Calculations on K2S2O8 [P-1] with hybrid DFT (HSE06) yield a static dielectric constant ε0 of 5.0. Calculations on NbSi [Cmcm] with DFT (r2SCAN) yield a D_calc of 6.55 g/cm3, a cohesive energy per atom of 6.15 eV/atom and an electronic density of states at the Fermi level N(EF) of 0.521 per eV per atom. With r²SCAN, from the optical spectrum, we obtain for C15 SrPt2 an intraband plasma energy ħω_p of 4.47 eV. Calculations on BaCaPd [Pnma] with DFT (r2SCAN) yield a calculated energy band gap of 0.00 eV. With PBE, from the optical spectrum, we obtain for TaGa3 [I4/mmm] (wavelength: 633, thickness: 10) an intraband plasma energy ħω_p of 2.81 eV. With r²SCAN+U, we obtain for NiMnIn2O6 [R3] a D_calc of 6.68 g/cm3 and an energy above the lowest-energy combination of other phases of 50 meV/atom. With DFT (r2SCAN), we obtain for ordered PaAs0.5P0.5 [R-3m] a formation enthalpy of -1.34 eV/atom. With DFT (r2SCAN), we obtain for Rb2UTiO6 [R3m] (remark: without LO-TO splitting) an ω_max(Γ) of 779 cm^-1. Calculations on Ru2Os8B13H [R3m] with DFT (r2SCAN) yield a magnetization M of 0.00 μB/atom. With DFT-PBEsol, we obtain for Ba2AlSi3 [P-6m2] a logarithmic average phonon frequency ω_log of 12.7 meV, an intrinsic London penetration depth of 69 nm, a clean-limit coherence length of 58 nm, a relative width of the superconducting gap distribution on the Fermi surface of 75 % and a λ⟨ω²⟩ of 280 meV². Calculations on Ra2LaI2Br5 [P21/m] with r²SCAN+rVV10 yield a D_calc of 5.67 g/cm3, an energy above the lowest-energy combination of other phases of 41 meV/atom and a cohesive energy per atom of 4.07 eV/atom. Calculations on LiZnSb [F-43m] with hybrid DFT (HSE06) yield a calculated energy band gap of 1.41 eV.